DFT results

CHGNet 0.3.0+D3(BJ) (machine-learned potential) run on gallium antimonate in C2/m finished: shear modulus (Hill average) = 34.94 GPa, Young's modulus (Hill average) = 96.84 GPa, Poisson's ratio (Hill average) = 0.386, longitudinal speed of sound in a polycrystal = 5.825 km/s, transverse speed of sound in a polycrystal = 2.512 km/s, elastic Debye temperature = 361.5 K
PET-MAD-S 1.6+D3(BJ) (machine-learned potential) run on ScSeCl7 in P1 finished: shear modulus (Hill average) = 6.05 GPa, Young's modulus (Hill average) = 15.30 GPa, Poisson's ratio (Hill average) = 0.265
MACE-MPA-0 (machine-learned potential) run on V2PtAuNi8 in P-4m2 finished: shear modulus (Hill average) = 94.25 GPa, Young's modulus (Hill average) = 247.6 GPa, elastic constant C11 = 357.7 GPa, elastic constant C12 = 145.8 GPa, elastic constant C13 = 165.8 GPa, elastic constant C33 = 325.1 GPa
PET-MAD-S 1.6 (machine-learned potential) run on ordered Cs2SeTe0.5S1.5 in Cc, P1 order with 62% unlike pairs finished: shear modulus (Hill average) = 6.56 GPa, Young's modulus (Hill average) = 16.70 GPa, highest zone-centre vibration of the computed cell = 361.8 cm⁻¹, Poisson's ratio (Hill average) = 0.273, longitudinal speed of sound in a polycrystal = 2.301 km/s, transverse speed of sound in a polycrystal = 1.285 km/s
MACE-MPA-0 (machine-learned potential) run on ordered Ba0.8Ca0.2O in I4/m, on the lattice of Sr4CaO5 finished: shear modulus (Hill average) = 55.49 GPa, Young's modulus (Hill average) = 147.6 GPa, elastic constant C11 = 264.1 GPa, elastic constant C12 = 107.8 GPa, elastic constant C13 = 73.06 GPa, elastic constant C33 = 270.5 GPa
MACE-MPA-0 (machine-learned potential) run on Sn2Cr3Te8 in C2/m finished: shear modulus (Hill average) = 12.35 GPa, Young's modulus (Hill average) = 31.79 GPa, Poisson's ratio (Hill average) = 0.287, longitudinal speed of sound in a polycrystal = 2.634 km/s, transverse speed of sound in a polycrystal = 1.441 km/s, elastic Debye temperature = 153.3 K
SevenNet-l3i5 (machine-learned potential) run on cobalt(II) metaphosphate in P-31m, on the lattice of CoAs2O6 finished: shear modulus (Hill average) = 39.79 GPa, Young's modulus (Hill average) = 101.3 GPa, elastic constant C11 = 185.8 GPa, elastic constant C12 = 108.9 GPa, elastic constant C13 = -4.90 GPa, elastic constant C33 = 140.3 GPa
MACE-MPA-0 (machine-learned potential) run on V5MnNi4 in P4/mmm finished: shear modulus (Hill average) = 45.35 GPa, Young's modulus (Hill average) = 124.5 GPa, elastic constant C11 = 283.9 GPa, elastic constant C12 = 90.93 GPa, elastic constant C13 = 124.4 GPa, elastic constant C33 = 218.9 GPa